First-principles data

compound & functional & remark & EF − Ev at the interface [eV] \\
\hline
Ta3In/a-ZrO2 & r²SCAN with HSE06 band edges & a learned potential made the glass; doubtful & 3.96 \\